DFT results

wurtzite GaN (P63mc), Al on Ga's site next to Fe on Ga's site, net spin 5 μB at charge 0 and 4 μB at charge -1 by DD-r2SCAN (remark: such values missed their lab check) -> luminescence band width at 0 K for capture of a hole by the defect with charge -1 0.48 eV
a-In–Ga–Zn–O with cation ratio In:Ga:Zn = 1:3:6, O atom (bonded to 2 Ga and 1 Zn; 3.03 Å from the defect) at an O vacancy (charge 0; the missing O was bonded to 2 Ga and 2 Zn; nearest metals Ga at 1.5 Å, Zn at 1.6 Å, Zn at 2.3 Å, Ga at 2.7 Å and Ga at 3.5 Å) by HSE06 on r2SCAN geometries (remark: such values missed their lab check; a learned potential made the glass) -> ¹⁷O QCC (C_Q) 3.79 MHz
3C-silicon carbide, oxygen–hydrogen defect pair (O_C–Hᵢ), 3C polytype, charge +1, C2v symmetry, local vibrational mode: the 2nd highest of 3 by DFT (r2SCAN) -> wave number within the harmonic approximation 1236 cm^-1, vibrational wavenumber in the harmonic approximation using a cell with 90 sites and a single k point 1239 cm^-1, harmonic frequency ω with the defect oxygen atom labeled as ¹⁸O instead of ¹⁶O 1231 cm^-1
gas-phase oxidative addition NbHCp2 + SiH2Cl2 → NbH2(SiHCl2)Cp2 by PW6B95-D3(BJ)//ωB97X-D3(BJ) (remark: the same calculation in ωB97M-V missed its lab check on transition metals' reaction enthalpies) -> ΔH_rxn at 298 K -176.5 kJ/mol
Ni grain-boundary diffusion in fcc Rh along the Σ5 (310)[001] symmetric tilt boundary by DFT-PBEsol (remark: the same calculation in r2SCAN missed its lab check; may depend on the cell's width) -> [13̄0] diffusion activation energy, migration plus any defect formation 1.61 eV, minimum activation energy over directions, referenced to bulk diffusion -2.25 eV, effective boundary activation energy with segregation, Q_gb + E_seg, minus the bulk activation energy (lowest-Q direction) -2.47 eV
one S atom on suspended monolayer hexagonal BN with a 21.8° tilt boundary composed of pentagon and heptagon rings that has B–B bonds, faces of the relaxed defect differ, and one is labelled the upper face by HSE06-D3(BJ) on r2SCAN+rVV10 geometries (remark: r2SCAN+rVV10 missed the one such barrier measured; bonds of the sheet break open; partly strain, at r2SCAN+rVV10's lattice constant) -> transition-state energy for permeation relative to the free atom 1.38 eV, penetration TS energy referenced to an adatom on the defect-free sheet 2.16 eV
monoclinic zirconia (P2₁/c), aluminum–tantalum defect pair (Al_Zr–Ta_Zr), global-minimum configuration found for each charge state by hybrid DFT (HSE06) (remark: the supercell may bias an open shell's anisotropy; not checked against measurements) -> strain derivative of the defect formation energy, dE_f/dε, for biaxial tension in the (001) plane, q = -1, E_F at the VBM 211 meV/%, strain sensitivity of the charged-state formation energy at the VBM, q = -1, uniaxial tensile stress along [100], signed per unit tensile strain 10 meV/%
aluminum on Mo sites in the tetragonal MoSi₂(110) / Ta-terminated WC-type TaN(0001) coincidence interface, one solute atom per 0.71 nm², with TaN strained 2.8% and 2.5% to fit a 4:9 surface-cell match at 0.1° rotation by RPBE (remark: the same calculation in r2SCAN missed its lab check; an idealized interface, with no sites tried inside the TaN; the conductor would break within itself first) -> Rice-Wang change in cleavage work per impurity atom (negative when embrittling), impurity left on the TaN side of the cleaved interface -0.57 eV
chlorine-on-oxygen substitutional defect in amorphous indium-gallium-zinc oxide (In:Ga:Zn molar ratio of 1:3:2), avg. over sites by r2SCAN + transition-state theory (remark: a learned potential made the glass; not checked against measurements; a lower hop is often missed; one hop doesn't show how mobile it is) -> log10 of the lowest-barrier Cl jump rate, s⁻¹, charge state +1, T = 100 °C -5.4, log10 of the lowest-barrier Cl jump rate, s⁻¹, charge state +1, T = 250 °C -0.1, log10 of the lowest-barrier Cl jump rate, s⁻¹, charge state +1, T = 400 °C 2.8
bare monoclinic HfO2(-111), band of the Hf-Cl stretch of Cl bonded to Hf (one mode per cell) at the reacting site after the step MoCl5 → MoCl4* + Cl*, 1.3 nm² cell by rev-vdW-DF2 (remark: such values missed their lab check in r2SCAN+rVV10; the product may have lower forms; less sure, as it couples to atoms that were held) -> wave number (harmonic) 320 cm^-1
Ni₂Si (dinickel silicide) (Pnma), bromine interstitial defect, kick-out configuration with Br on the Si site, in equilibrium with 1 bar HBr and 1 bar H₂, provided no compound precipitates by PBEsol on rescaled r2SCAN geometries (remark: not checked against measurements; the whole cell distorts with the interstitial, so it may depend much on the cell's size; the small cell strains the interstitial, raising its energy) -> log₁₀ solubility of Br (Br/host atomic ratio) at 100 °C -108.5, log₁₀ solubility of Br (Br/host atomic ratio) at 400 °C -62.4, log₁₀ solubility of Br (Br/host atomic ratio) at 800 °C -40.9
β-Si₃N₄(0001) surface with 6.0 NH₂ groups and 6.0 NH groups per nm², etch step (*N)2(*NH)SiCl + HF(g) → (*N)2(*NH)SiF + HCl(g) (HF replacing Cl), cell area 1.50 nm² by transition-state theory on r2SCAN+rVV10 (remark: this method missed its lab check on barriers) -> common logarithm of the rate coefficient in s⁻¹ for crossing the barrier from the adsorbed state at 25 °C -16.1, common logarithm of the rate coefficient in s⁻¹ for crossing the barrier from the adsorbed state at 250 °C -3.4, common logarithm of the rate coefficient in s⁻¹ for crossing the barrier from the adsorbed state at 600 °C 3.4